Simulation summary

amorphous In-Zn oxide (In:Zn = 5:1), O atom (bonded to 4 In; 2.61 Å from the defect) at interstitial H (charge +1; as a hydroxyl; nearest metals Zn at 2.4 Å, In at 2.6 Å, In at 2.7 Å, In at 3.0 Å and In at 3.1 Å) by r²SCAN (remark: not checked against measurements; a learned potential made the glass; without the cell's charged background, about 0.2 eV higher per unit of positive charge; with the core hole its sign may differ) → initial-state O 1s binding-energy shift (relative to its element's mean in the defect-free film) -0.16 eV, initial-state O 1s binding-energy shift (relative to the same atom without the defect) 0.04 eV
rearranged form of amorphous Al2O3 with F, after adsorbing 7.2 HF per nm², removal of one surface atom as AlF3(g), 1.11 nm² cell by r2SCAN+rVV10 (remark: not checked against measurements; a rebuilt layer, which a real surface needn't reach; an upper bound; one patch of a glass that a learned potential made) → removal energy (at the easiest site found, with any ligands taken from the surface) 2.68 eV
4H-SiC (P63mc), vanadium (V, which isn't a vacancy) on Si's site next to interstitial H, 4H polytype, charge +1, spin 1/2, on the quasi-cubic site of Si, about C1 symmetry, nucleus: C with 3 Si at 1.86 Å and 1 V at 1.98 Å, 1.98 Å from the atom with the most spin by r2SCAN on HSE06 geometries → net spin on the atom (in its Voronoi cell) 0.031 electrons
Co_3 cluster on the clean m-WO$_{3}$(001) surface, lowest-lying isomer found, unreacted with the support by PBEsol (remark: the same calculation in r2SCAN+rVV10 missed its lab check; may include a change of the surface itself) → energy per atom relative to the bulk metal 1.66 eV, binding energy per atom against free atoms (positive if bound) 4.17 eV